Relaxed structures from a DFT study of these cases:
- a regular Si-Si bond with added Cl near the interface of Si4O5N2 on Si(001)
- a regular Si-Si bond near the interface of Si4O5N2 on Si(001)

They can include metastable forms and reference structures, such as a clean host or a free molecule. Learned potentials proposed many of the starting structures, and made any amorphous part.

A periodic cell (ClH6N22O54Si154, charge +1), relaxed in r2SCAN:
237
Lattice="11.5491 0 0 0 11.5491 0 -0.5436 -0.5228 28.8671" pbc="T T T"
O 10.917 7.296 0.166
O 3.315 11.328 0.332
O 0.406 11.352 0.307
Si 10.311 11.416 0.501
Si 9.302 3.844 0.565
O 5.158 6.026 0.594
Si 4.958 11.256 0.622
Si 2.201 3.561 0.659
Si 4.583 7.539 0.653
Si 5.199 3.283 0.824
Si 9.473 7.45 1.004
Si 2.284 7.591 1.016
Si 1.856 11.354 1.123
Si 9.572 1.79 1.81
O 5.567 8.074 1.84
Si 5.482 5.236 2.034
Si 1.804 5.53 2.026
Si 9.565 9.58 1.964
Si 5.499 1.459 2.135
Si 1.848 1.829 2.238
Si 9.39 5.517 2.227
Si 5.549 9.666 2.283
Si 1.833 9.425 2.383
Si 7.597 1.721 3.261
Si 11.363 1.859 3.411
Si 7.402 5.603 3.414
Si 11.414 5.559 3.426
Si 7.63 9.653 3.389
Si 3.663 5.561 3.505
Si 11.352 9.455 3.514
Si 3.712 1.724 3.63
Si 3.707 9.569 3.74
Si 7.511 3.65 4.732
Si 7.512 7.61 4.701
Si 7.598 -0.064 4.818
Si 11.37 7.498 4.811
Si 11.377 11.448 4.782
Si 3.714 3.687 4.915
Si 11.391 3.704 4.858
Si 3.715 7.514 4.872
Si 3.662 11.451 5.055
Si 9.421 7.531 6.132
Si 9.492 -0.107 6.191
Si 1.761 3.683 6.232
Si 5.661 3.673 6.214
Si 9.428 3.7 6.16
Si 1.752 7.533 6.182
Si 5.658 7.556 6.182
Si 5.68 11.431 6.227
Si 1.685 -0.114 6.25
Si 9.434 5.629 7.535
Si 1.728 9.474 7.529
Si 5.634 9.482 7.549
Si 9.461 9.477 7.504
Si 1.743 1.782 7.607
Si 5.647 1.775 7.603
Si 9.472 1.793 7.567
Si 1.762 5.629 7.573
Si 5.663 5.627 7.55
Si -0.165 1.78 8.949
Si 3.697 1.754 8.92
Si 3.714 5.631 8.913
Si 7.552 5.628 8.945
Si 11.371 5.631 8.917
Si 3.667 9.496 8.868
Si 7.558 9.488 8.905
Si 11.377 9.488 8.893
Si 7.566 1.764 8.955
Si 3.68 7.595 10.248
Si -0.154 -0.159 10.299
Si 3.676 -0.168 10.279
Si 7.533 -0.166 10.318
Si -0.148 3.697 10.284
Si 3.705 3.678 10.259
Si 7.55 3.696 10.291
Si -0.151 7.59 10.257
Si 7.542 7.58 10.273
Si 9.485 3.649 11.628
Si 1.79 3.654 11.632
Si 5.62 3.672 11.628
Si 1.764 7.563 11.645
Si 9.488 7.618 11.613
Si 5.6 7.651 11.613
Si 1.779 -0.164 11.679
Si 5.578 -0.167 11.664
Si 9.479 -0.143 11.666
Si 9.516 5.645 12.842
Si 5.561 5.68 12.841
Si 1.801 5.591 12.946
Si 5.577 1.749 13.021
Si 1.759 1.755 13.061
Si 9.45 1.759 13.053
Si 1.82 9.466 13.063
Si 5.618 9.513 13.111
Si 9.435 9.502 13.051
Si 7.548 5.76 14.032
Si -0.139 5.433 14.276
Si 3.723 5.645 14.31
Si -0.18 1.695 14.43
Si 7.492 1.716 14.386
Si 3.685 1.795 14.437
Si -0.134 9.467 14.387
Si 3.709 9.465 14.532
Si 7.568 9.645 14.515
Si 7.334 3.85 15.284
Si -0.284 7.409 15.428
Si 7.559 7.554 15.535
Si -0.199 -0.225 15.834
Si 3.727 -0.106 15.834
Si -0.298 3.592 15.822
Si 3.622 3.781 15.762
Si 3.789 7.459 15.835
Si 7.614 -0.01 16.078
Si 9.052 3.857 16.76
Si 5.634 4.434 16.8
Si 9.462 7.083 16.822
Si 5.847 6.78 16.915
Si 1.739 0.155 17.045
H 1.72 1.649 17.006
Si 1.649 4.237 17.06
Si 5.565 -0.041 17.335
N 9.284 5.428 17.422
Si 2.222 6.605 17.416
Si 9.662 -0.045 17.508
O 8.309 2.744 17.782
O 1.38 7.793 18.198
O 5.34 10.117 18.234
O 6.068 3.954 18.341
N 5.633 1.352 18.437
O 6.426 6.992 18.429
N 9.754 7.632 18.44
O 1.801 3.509 18.515
O 9.448 10.221 18.475
O 10.232 1.103 18.561
Si 6.904 2.589 18.617
Cl 3.576 5.871 18.896
Si 9.692 5.996 18.97
Si 1.812 -0.055 19.391
O 11.127 5.437 19.459
Si 9.359 8.934 19.456
N 3.532 -0.085 19.627
O 3.347 8.729 19.58
Si 4.396 9.961 19.578
Si 1.747 8.389 19.692
Si 4.514 1.338 19.804
Si 7.141 7.052 19.884
N 1.007 1.438 20.026
N 7.776 8.66 20.046
N 1.114 9.993 20.038
Si 10.829 1.299 20.082
O 7.406 2.305 20.116
Si 1.869 2.999 20.054
N 8.477 5.909 20.138
N 3.449 2.531 20.576
O 1.279 7.137 20.693
O 7.525 -0.306 20.817
Si 0.421 5.7 20.83
O 10.341 9.009 20.793
O 5.38 9.702 20.833
O 10.12 2.499 20.916
H 6.089 6.8 20.87
O 10.53 -0.026 20.95
O 1.304 4.292 20.962
Si 6.985 9.741 21.096
Si -0.144 10.191 21.207
N 5.348 1.181 21.348
Si 7.03 1.183 21.251
Si 8.994 5.638 21.753
N 10.729 5.855 22.041
H 2.888 0.531 22.101
Si 3.86 1.626 22.088
O 8.591 4.153 22.244
Si 9.228 2.672 22.287
O 7.975 1.647 22.475
O 8.073 6.704 22.55
O 7.292 9.278 22.628
O 0.541 10.375 22.672
Si 7.213 7.818 23.334
O 5.628 7.423 23.372
O 10.159 2.458 23.578
O 3.936 2.06 23.657
Si 10.951 6.162 23.728
H 1.212 4.691 23.762
O 10.797 7.748 24.072
Si 1.007 10.896 24.168
H 7.065 4.38 24.347
N 0.854 5.462 24.313
O 3.22 8.1 24.34
O 2.514 -0.063 24.375
O 9.631 5.539 24.459
O 0.051 0.563 24.619
Si 4.697 7.517 24.694
Si 3.578 1.046 24.924
N 7.828 7.75 24.93
Si 10.488 1.676 24.951
N 0.873 9.491 25.13
N 7.1 4.956 25.176
Si 8.375 6.088 25.328
Si 10.901 8.76 25.345
O 4.917 0.281 25.421
O 4.59 6.035 25.386
O 9.785 9.922 25.428
Si 2.191 8.509 25.548
O 9.212 0.932 25.617
N 5.373 8.628 25.824
O 11.019 2.791 25.98
Si 1.346 5.554 25.968
Si 7.055 8.838 26.043
N 7.273 10.56 26.027
O 3.026 1.952 26.146
Si 5.725 5.152 26.174
O 1.804 7.082 26.217
Si 8.901 11.021 26.246
O 2.472 4.472 26.4
Si 5.935 -0.071 26.653
O 10.875 7.92 26.722
O 2.952 9.386 26.662
N 5.093 3.678 26.798
Si 3.4 3.291 27.017
N 0.003 5.261 27.014
N 8.866 6.159 26.952
Si 4.45 9.112 27.174
O 6.497 1.306 27.302
Si -0.392 3.621 27.352
O 6.289 6.041 27.424
Si 10.457 6.516 27.427
O 7.45 8.388 27.561
O 9.232 11.007 27.839
Si 6.08 2.759 27.926
N 5.1 10.549 27.88
Si 7.622 6.802 27.953
O 0.719 2.837 28.215
O 4.378 7.901 28.227
O 9.884 3.594 28.313
O 7.427 3.456 28.49
H 1.213 7.314 28.532
N 3.192 2.99 28.736

A periodic cell (ClH6N22O54Si154, net moment 1 μB), relaxed in r2SCAN:
237
Lattice="11.5491 0 0 0 11.5491 0 -0.5436 -0.5228 28.8671" pbc="T T T"
O 10.906 7.299 0.158
O 0.395 11.349 0.294
O 3.305 11.325 0.32
Si 10.3 11.416 0.49
Si 2.198 3.557 0.642
Si 9.294 3.847 0.582
O 5.155 6.024 0.591
Si 4.946 11.249 0.626
Si 4.571 7.532 0.653
Si 5.207 3.288 0.823
Si 9.462 7.446 0.999
Si 2.27 7.59 1.006
Si 1.846 11.351 1.113
Si 9.557 1.786 1.806
O 5.547 8.07 1.843
Si 5.472 5.238 2.038
Si 1.785 5.526 2.005
Si 9.546 9.579 1.952
Si 5.486 1.458 2.128
Si 1.835 1.828 2.221
Si 9.364 5.521 2.234
Si 5.529 9.662 2.288
Si 1.816 9.424 2.373
Si 7.582 1.722 3.258
Si 11.352 1.859 3.402
Si 7.381 5.613 3.421
Si 11.4 5.56 3.413
Si 7.613 9.656 3.386
Si 3.64 5.561 3.493
Si 11.335 9.457 3.504
Si 3.694 1.726 3.62
Si 3.683 9.568 3.738
Si 7.494 3.653 4.727
Si 7.493 7.616 4.702
Si 7.58 -0.062 4.814
Si 11.379 3.707 4.844
Si 11.354 7.497 4.798
Si 11.36 11.45 4.775
Si 3.694 3.689 4.903
Si 3.693 7.511 4.864
Si 3.639 11.453 5.046
Si 9.417 3.708 6.146
Si 9.409 7.532 6.122
Si 1.664 -0.109 6.247
Si 9.475 -0.101 6.187
Si 1.742 3.687 6.225
Si 5.638 3.677 6.204
Si 1.731 7.534 6.176
Si 5.633 7.556 6.175
Si 5.656 11.432 6.218
Si 5.646 5.628 7.544
Si 9.421 5.632 7.529
Si 1.706 9.475 7.523
Si 5.613 9.481 7.539
Si 9.448 9.475 7.492
Si 1.721 1.789 7.603
Si 5.625 1.778 7.586
Si 9.457 1.808 7.555
Si 1.743 5.63 7.569
Si 3.677 1.765 8.911
Si 7.543 1.786 8.926
Si 11.362 1.793 8.948
Si 3.696 5.637 8.908
Si 7.536 5.63 8.935
Si 11.354 5.637 8.919
Si 3.646 9.498 8.857
Si 7.541 9.477 8.885
Si 11.356 9.487 8.891
Si 3.659 7.601 10.245
Si -0.175 -0.153 10.289
Si 3.66 -0.162 10.261
Si 7.544 -0.154 10.256
Si -0.175 3.706 10.293
Si 3.685 3.686 10.26
Si 7.526 3.7 10.285
Si -0.175 7.593 10.265
Si 7.532 7.574 10.269
Si 9.447 -0.161 11.644
Si 5.602 -0.147 11.585
Si 1.77 3.671 11.636
Si 5.594 3.705 11.637
Si 9.446 3.655 11.63
Si 1.746 7.574 11.649
Si 9.461 7.598 11.622
Si 5.584 7.656 11.599
Si 1.761 -0.159 11.662
Si 9.497 5.623 12.871
Si 5.508 5.712 12.882
Si 5.594 1.738 12.966
Si 9.432 1.737 13.029
Si 1.748 1.759 13.045
Si 1.754 5.605 12.964
Si 9.443 9.497 13.045
Si 5.667 9.563 13.034
Si 1.806 9.485 13.063
Si 7.512 5.786 14.042
Si -0.184 5.451 14.292
Si -0.204 1.672 14.404
Si 7.479 1.722 14.374
Si 3.716 1.808 14.37
Si 3.646 5.733 14.364
Si -0.167 9.43 14.372
Si 3.781 9.569 14.421
Si 7.563 9.64 14.5
Si 7.305 3.863 15.272
Si -0.138 7.394 15.549
Si 7.525 7.564 15.582
Si 3.654 3.765 15.687
Si -0.17 -0.258 15.82
Si 3.737 -0.066 15.816
Si 11.214 3.563 15.791
Si 3.806 7.671 15.801
Si 7.62 -0.009 16.065
H 1.7 1.669 16.74
Si 9.026 3.854 16.744
Si 5.611 4.459 16.801
Si 9.467 7.096 16.785
Si 1.729 3.196 16.911
Si 5.771 6.827 16.943
Si 1.752 7.517 16.918
Si 1.776 -0.29 17.062
Si 5.569 -0.033 17.325
N 9.247 5.429 17.392
Si 9.689 -0.05 17.487
O 8.284 2.757 17.787
Cl 2.405 5.834 17.97
O 1.196 8.378 18.192
O 5.336 10.114 18.215
O 6.029 3.961 18.345
N 9.743 7.617 18.432
N 5.635 1.347 18.456
O 2.027 3.283 18.514
O 6.267 6.987 18.503
O 9.475 10.22 18.468
O 10.243 1.107 18.552
Si 6.884 2.603 18.622
Si 9.65 5.983 18.939
Si 1.823 -0.052 19.427
O 11.066 5.387 19.437
Si 9.376 8.928 19.439
N 3.548 -0.098 19.636
O 3.359 8.687 19.586
Si 4.4 9.94 19.559
Si 1.733 8.492 19.722
Si 4.533 1.313 19.832
Si 7.111 7.059 19.891
N 7.785 8.657 20.023
Si 10.823 1.301 20.076
N 1.002 1.419 20.066
O 7.395 2.325 20.124
Si 1.908 2.939 20.084
N 8.443 5.901 20.125
N 1.177 10.066 20.226
O 1.267 7.135 20.571
N 3.468 2.486 20.654
O 7.549 -0.309 20.799
Si 0.417 5.696 20.752
O 10.356 9.029 20.783
O 5.395 9.693 20.811
O 10.131 2.518 20.902
O 1.331 4.301 20.873
H 6.11 6.837 20.935
O 10.485 -0.006 20.958
Si 6.999 9.741 21.071
Si 7.054 1.178 21.245
Si -0.175 10.231 21.264
N 5.379 1.142 21.373
Si 9.003 5.639 21.727
N 10.75 5.859 22.007
H 2.957 0.442 22.144
Si 3.895 1.567 22.125
O 8.616 4.157 22.249
Si 9.25 2.674 22.279
O 8.003 1.643 22.467
O 8.098 6.703 22.551
O 7.304 9.276 22.608
O 0.41 10.428 22.77
Si 7.225 7.819 23.318
O 5.638 7.428 23.369
O 10.188 2.436 23.565
O 3.947 2.035 23.684
H 1.272 4.74 23.733
Si 10.965 6.165 23.699
O 10.811 7.753 24.051
Si 0.976 10.917 24.233
H 7.071 4.389 24.317
N 0.86 5.465 24.306
O 3.222 8.096 24.342
O 2.497 -0.067 24.403
O 9.651 5.546 24.447
O 0.068 0.596 24.747
Si 4.702 7.512 24.687
Si 3.572 1.03 24.948
N 7.837 7.749 24.919
Si 10.46 1.69 24.971
N 7.109 4.952 25.156
N 0.872 9.488 25.159
Si 8.386 6.084 25.311
Si 10.897 8.754 25.333
O 4.905 0.253 25.438
O 4.597 6.023 25.365
O 9.784 9.923 25.413
O 9.172 0.928 25.59
Si 2.195 8.508 25.555
N 5.377 8.613 25.825
O 10.917 2.83 26.004
Si 1.349 5.553 25.964
Si 7.057 8.826 26.035
N 7.267 10.547 26.025
O 3.026 1.944 26.163
Si 5.732 5.141 26.155
O 1.811 7.08 26.221
Si 8.893 11.017 26.232
O 2.479 4.471 26.386
Si 5.932 -0.088 26.663
O 10.861 7.913 26.708
O 2.963 9.383 26.664
N 5.1 3.67 26.786
N 8.867 6.143 26.939
Si 3.404 3.293 27.018
N 0.011 5.268 27.015
Si 4.457 9.098 27.178
O 6.487 1.293 27.305
Si -0.399 3.638 27.371
O 6.29 6.029 27.408
Si 10.453 6.513 27.422
O 7.457 8.374 27.551
O 9.231 11.014 27.823
Si 6.088 2.755 27.92
Si 7.623 6.786 27.942
N 5.107 10.53 27.891
O 0.741 2.83 28.173
O 4.379 7.882 28.222
O 7.458 3.438 28.445
O 9.93 3.644 28.4
H 1.206 7.323 28.521
N 3.199 2.998 28.734

A periodic cell (ClH6N22O54Si154, net moment 1 μB), relaxed in r2SCAN:
237
Lattice="11.5491 0 0 0 11.5491 0 -0.5436 -0.5228 28.8671" pbc="T T T"
O 10.911 7.296 0.163
O 0.399 11.349 0.3
O 3.308 11.324 0.326
Si 10.304 11.416 0.499
Si 9.298 3.844 0.568
O 5.152 6.025 0.589
Si 4.576 7.537 0.65
Si 4.951 11.254 0.622
Si 2.197 3.558 0.651
Si 5.197 3.284 0.821
Si 9.468 7.449 1.004
Si 2.277 7.587 1.014
Si 1.85 11.35 1.12
Si 9.566 1.788 1.809
O 5.562 8.072 1.834
Si 5.475 5.235 2.033
Si 1.797 5.524 2.021
Si 9.557 9.579 1.962
Si 5.492 1.458 2.131
Si 1.842 1.826 2.231
Si 9.381 5.516 2.228
Si 5.542 9.663 2.281
Si 1.824 9.421 2.379
Si 7.589 1.718 3.261
Si 11.358 1.856 3.41
Si 7.393 5.601 3.416
Si 11.408 5.555 3.425
Si 7.622 9.65 3.389
Si 3.655 5.557 3.503
Si 11.345 9.451 3.513
Si 3.704 1.721 3.627
Si 3.698 9.563 3.737
Si 7.503 3.646 4.733
Si 7.504 7.606 4.703
Si 7.59 -0.069 4.817
Si 11.363 7.494 4.811
Si 11.371 11.444 4.782
Si 3.708 3.682 4.913
Si 11.385 3.699 4.857
Si 3.707 7.509 4.871
Si 3.652 11.445 5.05
Si 9.414 7.527 6.134
Si 9.485 -0.111 6.191
Si 1.755 3.678 6.234
Si 5.653 3.666 6.216
Si 9.421 3.696 6.16
Si 1.744 7.528 6.184
Si 5.648 7.55 6.184
Si 5.668 11.423 6.223
Si 1.678 11.43 6.251
Si 9.428 5.624 7.539
Si 1.72 9.469 7.532
Si 9.454 9.473 7.507
Si 1.737 1.776 7.609
Si 5.64 1.763 7.599
Si 9.464 1.789 7.568
Si 1.755 5.623 7.575
Si 5.658 5.621 7.553
Si 5.626 9.476 7.55
Si 3.691 1.746 8.922
Si 3.708 5.625 8.916
Si 7.545 5.623 8.95
Si 11.364 5.626 8.922
Si 3.66 9.489 8.87
Si 7.548 9.481 8.907
Si 11.369 9.48 8.898
Si 7.555 1.754 8.951
Si 11.376 1.774 8.951
Si -0.163 -0.165 10.304
Si 3.671 -0.176 10.284
Si 7.537 -0.172 10.321
Si -0.159 3.689 10.288
Si 3.699 3.67 10.262
Si 7.541 3.681 10.285
Si -0.16 7.583 10.267
Si 3.672 7.589 10.253
Si 7.542 7.576 10.279
Si 1.783 3.649 11.633
Si 9.465 3.639 11.625
Si 5.613 3.674 11.632
Si 5.595 7.649 11.612
Si 9.479 7.605 11.625
Si 1.771 -0.177 11.682
Si 5.579 -0.168 11.662
Si 9.475 -0.17 11.679
Si 1.758 7.554 11.653
Si 9.51 5.621 12.843
Si 5.553 5.683 12.849
Si 5.571 1.748 13.022
Si 9.445 1.744 13.049
Si 1.775 5.579 12.955
Si 1.752 1.746 13.059
Si 1.806 9.459 13.075
Si 5.63 9.516 13.109
Si 9.472 9.481 13.082
Si 7.543 5.763 14.034
Si -0.177 5.441 14.267
Si 3.705 5.659 14.308
Si -0.187 1.671 14.427
Si 7.488 1.717 14.386
Si 3.677 1.803 14.44
Si -0.124 9.38 14.432
Si 3.717 9.465 14.512
Si 7.578 9.626 14.514
Si 7.32 3.854 15.285
Si -0.045 7.332 15.591
Si 7.585 7.543 15.561
Si -0.184 -0.26 15.821
Si 3.73 -0.108 15.828
Si 11.242 3.582 15.794
Si 3.607 3.796 15.762
Si 3.776 7.481 15.834
Si 7.621 -0.018 16.069
Si 9.055 3.858 16.747
Si 5.618 4.451 16.801
Si 9.533 7.08 16.79
Si 5.829 6.8 16.915
Si 1.74 0.15 17.044
H 1.722 1.645 17.008
Si 1.625 4.26 17.043
Si 1.988 6.731 17.227
Si 5.572 -0.038 17.326
N 9.297 5.423 17.414
Si 9.678 -0.047 17.492
O 8.309 2.75 17.779
O 1.338 7.894 18.218
O 5.347 10.127 18.239
O 6.061 3.964 18.34
N 5.638 1.359 18.429
O 6.402 6.999 18.438
N 9.752 7.633 18.432
O 10.239 1.107 18.549
O 1.764 3.529 18.503
O 9.457 10.229 18.475
Si 6.903 2.602 18.606
Cl 3.473 5.921 18.742
Si 9.687 6.001 18.957
Si 1.817 -0.045 19.393
Si 9.368 8.935 19.442
O 11.124 5.451 19.46
N 3.539 -0.073 19.627
O 3.362 8.74 19.61
Si 4.405 9.973 19.582
Si 1.763 8.405 19.706
Si 4.517 1.351 19.789
Si 7.138 7.063 19.876
N 1.011 1.452 20.023
Si 1.866 3.018 20.036
N 7.783 8.668 20.041
Si 10.834 1.308 20.068
O 7.404 2.319 20.109
N 8.474 5.916 20.133
N 1.134 10.014 20.07
N 3.449 2.546 20.56
O 1.287 7.149 20.703
O 7.533 -0.293 20.82
Si 0.428 5.715 20.82
O 10.346 9.021 20.787
O 5.391 9.722 20.839
O 10.532 -0.01 20.948
O 10.12 2.507 20.904
H 6.101 6.82 20.881
O 1.307 4.305 20.96
Si 6.997 9.751 21.089
Si 7.029 1.196 21.241
Si -0.145 10.204 21.205
N 5.347 1.197 21.341
Si 8.999 5.646 21.741
N 10.733 5.864 22.037
H 2.879 0.55 22.092
Si 3.857 1.641 22.07
O 8.601 4.161 22.244
Si 9.231 2.678 22.275
O 7.972 1.661 22.469
O 8.082 6.703 22.558
O 7.302 9.283 22.624
O 0.513 10.387 22.688
Si 7.219 7.824 23.326
O 5.632 7.431 23.37
O 3.935 2.066 23.647
O 10.162 2.45 23.567
H 1.248 4.732 23.738
Si 10.952 6.166 23.721
O 10.795 7.752 24.072
Si 1 10.904 24.172
H 7.068 4.39 24.336
N 0.854 5.467 24.311
O 3.219 8.101 24.339
O 2.511 -0.058 24.369
O 9.639 5.542 24.465
O 0.054 0.571 24.646
Si 4.699 7.52 24.689
Si 3.576 1.052 24.912
Si 10.479 1.681 24.948
N 7.828 7.754 24.927
N 0.872 9.495 25.133
N 7.103 4.959 25.171
Si 8.377 6.093 25.323
Si 10.9 8.763 25.343
O 4.912 0.284 25.416
O 4.592 6.036 25.377
O 9.783 9.925 25.428
Si 2.19 8.512 25.546
O 9.202 0.934 25.61
N 5.371 8.628 25.822
O 10.992 2.803 25.98
Si 1.345 5.557 25.965
Si 7.053 8.839 26.039
N 7.268 10.561 26.024
O 3.026 1.958 26.135
Si 5.726 5.153 26.167
O 1.804 7.086 26.218
Si 8.896 11.024 26.242
O 2.473 4.478 26.397
Si 5.928 -0.071 26.649
O 10.873 7.924 26.722
O 2.953 9.389 26.659
N 5.094 3.68 26.793
N 8.864 6.162 26.948
Si 3.4 3.294 27.013
N 0.002 5.266 27.011
Si 4.448 9.11 27.172
O 6.489 1.306 27.298
Si -0.397 3.628 27.351
O 6.287 6.041 27.419
Si 10.454 6.52 27.425
O 7.447 8.389 27.558
O 9.226 11.012 27.836
Si 6.079 2.76 27.924
N 5.096 10.548 27.878
Si 7.62 6.802 27.951
O 0.722 2.837 28.198
O 4.372 7.897 28.221
O 9.892 3.607 28.33
O 7.433 3.451 28.476
H 1.21 7.31 28.528
N 3.191 2.989 28.729

A periodic cell (ClH6N22O54Si154, net moment 1 μB), relaxed in r2SCAN:
237
Lattice="11.5491 0 0 0 11.5491 0 -0.5436 -0.5228 28.8671" pbc="T T T"
O 10.906 7.292 0.167
O 3.303 11.333 0.337
O 0.394 11.358 0.311
Si 10.298 11.421 0.505
Si 9.294 3.844 0.558
O 5.142 6.026 0.596
Si 4.947 11.259 0.624
Si 2.19 3.563 0.662
Si 4.571 7.54 0.652
Si 5.185 3.282 0.824
Si 9.463 7.452 1.004
Si 2.272 7.59 1.014
Si 1.844 11.358 1.126
Si 9.56 1.795 1.816
O 5.557 8.076 1.838
Si 5.469 5.236 2.037
Si 1.796 5.531 2.031
Si 9.552 9.582 1.968
Si 5.488 1.461 2.14
Si 1.837 1.833 2.244
Si 9.383 5.517 2.224
Si 5.536 9.666 2.287
Si 1.819 9.423 2.38
Si 7.586 1.724 3.267
Si 11.352 1.863 3.416
Si 7.394 5.602 3.413
Si 11.405 5.561 3.428
Si 7.617 9.656 3.393
Si 3.652 5.561 3.51
Si 11.341 9.461 3.514
Si 3.7 1.725 3.635
Si 3.689 9.569 3.739
Si 7.5 3.653 4.739
Si 7.503 7.611 4.702
Si 7.587 -0.063 4.824
Si 11.363 7.503 4.812
Si 11.369 11.45 4.788
Si 3.703 3.688 4.921
Si 11.383 3.708 4.864
Si 3.703 7.516 4.876
Si 3.647 11.447 5.057
Si 9.414 7.538 6.13
Si 9.483 -0.104 6.194
Si 1.751 3.686 6.24
Si 5.648 3.676 6.22
Si 9.421 3.705 6.164
Si 1.742 7.539 6.187
Si 5.645 7.561 6.181
Si 5.663 11.43 6.227
Si 1.673 -0.111 6.259
Si 9.432 5.639 7.535
Si 1.72 9.477 7.541
Si 9.456 9.48 7.509
Si 1.734 1.785 7.618
Si 5.634 1.772 7.6
Si 9.468 1.797 7.567
Si 1.753 5.634 7.579
Si 5.653 5.635 7.551
Si 5.625 9.484 7.554
Si 3.687 1.756 8.928
Si 7.554 1.761 8.938
Si 3.705 5.644 8.916
Si 7.545 5.647 8.935
Si 11.363 5.643 8.925
Si 3.66 9.499 8.877
Si 7.55 9.492 8.904
Si 11.366 9.489 8.906
Si 11.373 1.782 8.961
Si 7.545 3.698 10.247
Si -0.159 -0.158 10.313
Si 3.672 -0.164 10.292
Si 7.545 -0.159 10.31
Si -0.162 3.706 10.287
Si 3.694 3.689 10.257
Si -0.157 7.593 10.278
Si 3.67 7.601 10.262
Si 7.547 7.59 10.279
Si 1.779 3.675 11.633
Si 5.629 3.693 11.596
Si 9.445 3.663 11.604
Si 9.477 7.621 11.633
Si 5.601 7.667 11.61
Si 1.773 -0.169 11.698
Si 5.593 -0.164 11.654
Si 9.47 -0.159 11.681
Si 1.759 7.575 11.671
Si 9.51 5.627 12.841
Si 5.566 5.688 12.825
Si 1.761 1.772 13.047
Si 5.602 1.772 12.978
Si 9.441 1.772 13.023
Si 1.775 5.598 12.969
Si 1.821 9.473 13.104
Si 5.621 9.528 13.111
Si 9.484 9.499 13.092
Si 7.54 5.771 14.041
Si -0.198 5.469 14.272
Si 3.735 5.661 14.292
Si -0.2 1.74 14.402
Si 7.496 1.719 14.382
Si 3.721 1.837 14.387
Si -0.129 9.44 14.453
Si 7.572 9.618 14.515
Si 3.732 9.477 14.554
Si 7.34 3.855 15.284
Si -0.058 7.368 15.591
Si 7.557 7.539 15.592
Si 3.63 3.789 15.717
Si -0.175 -0.154 15.793
Si 3.723 -0.024 15.792
Si -0.254 3.613 15.815
Si 3.75 7.443 15.853
Si 7.614 -0.029 16.063
Si 9.074 3.847 16.764
Si 5.628 4.434 16.793
Si 9.522 7.065 16.791
Si 5.791 6.786 16.936
Si 1.739 0.343 17.01
H 1.67 1.858 16.967
Si 1.752 6.734 16.98
Cl 1.943 9.442 17.045
Si 1.722 4.29 17.051
Si 5.548 -0.054 17.316
N 9.306 5.412 17.432
Si 9.697 -0.029 17.49
O 8.293 2.747 17.781
O 5.316 10.091 18.201
O 6.035 3.935 18.338
N 5.64 1.322 18.444
N 9.792 7.62 18.428
O 9.496 10.219 18.442
O 6.285 6.959 18.496
O 1.521 7.235 18.524
O 10.225 1.12 18.564
Si 6.889 2.58 18.615
O 1.99 3.705 18.569
Si 9.706 5.996 18.976
Si 1.817 -0.049 19.326
Si 9.392 8.931 19.421
O 11.116 5.428 19.521
N 3.532 -0.132 19.622
Si 4.393 9.908 19.562
Si 1.818 8.267 19.749
O 3.42 8.609 19.668
Si 4.519 1.289 19.803
Si 7.129 7.062 19.88
N 1.029 1.497 19.995
N 7.795 8.664 19.994
N 1.163 9.937 19.996
Si 10.861 1.317 20.069
O 7.386 2.312 20.122
Si 1.912 3.038 20.052
N 8.469 5.92 20.134
N 3.478 2.509 20.583
O 7.564 -0.307 20.804
O 10.348 9.014 20.777
O 5.415 9.709 20.804
O 10.613 -0.03 20.921
O 10.115 2.484 20.922
Si 0.433 5.707 20.876
H 6.131 6.852 20.93
O 1.286 7.15 20.908
O 1.331 4.302 21.002
Si 7.015 9.739 21.057
Si 7.032 1.169 21.242
Si -0.09 10.162 21.158
N 5.353 1.127 21.355
Si 8.983 5.625 21.744
H 2.887 0.511 22.106
Si 3.867 1.598 22.081
N 10.707 5.83 22.066
O 8.569 4.141 22.236
Si 9.216 2.665 22.28
O 7.969 1.634 22.476
O 8.071 6.672 22.582
O 7.315 9.26 22.594
O 0.571 10.342 22.648
Si 7.213 7.815 23.32
O 5.623 7.436 23.375
O 10.138 2.466 23.584
O 3.937 2.046 23.653
H 1.276 4.772 23.726
Si 10.931 6.15 23.737
O 10.767 7.738 24.085
Si 1.001 10.879 24.14
H 7.055 4.388 24.348
N 0.84 5.462 24.324
O 3.21 8.098 24.346
O 2.502 -0.071 24.385
O 9.63 5.523 24.497
O 0.031 0.542 24.582
Si 4.691 7.523 24.692
Si 3.568 1.041 24.917
Si 10.486 1.667 24.937
N 7.815 7.754 24.929
N 0.861 9.485 25.126
N 7.089 4.957 25.184
Si 8.363 6.092 25.33
Si 10.89 8.755 25.346
O 4.904 0.278 25.429
O 4.582 6.04 25.387
O 9.774 9.916 25.443
O 9.214 0.931 25.625
Si 2.178 8.506 25.55
N 5.362 8.633 25.826
O 11.039 2.766 25.977
Si 1.335 5.554 25.971
Si 7.045 8.841 26.039
N 7.263 10.564 26.031
O 3.019 1.953 26.141
Si 5.714 5.156 26.176
O 1.8 7.08 26.232
Si 8.893 11.022 26.249
O 2.462 4.475 26.41
Si 5.924 -0.07 26.655
O 10.87 7.919 26.73
O 2.938 9.386 26.666
N 5.082 3.681 26.802
Si 3.389 3.289 27.015
N -0.013 5.257 27.013
N 8.849 6.167 26.958
Si 4.437 9.114 27.173
O 6.486 1.308 27.307
Si -0.403 3.612 27.34
O 6.274 6.044 27.431
Si 10.443 6.514 27.427
O 7.433 8.394 27.562
O 9.216 11.011 27.846
Si 6.066 2.761 27.928
N 5.089 10.551 27.884
Si 7.607 6.809 27.956
O 0.701 2.841 28.226
O 4.366 7.904 28.228
O 9.859 3.574 28.285
O 7.407 3.461 28.501
H 1.201 7.309 28.53
N 3.179 2.986 28.736
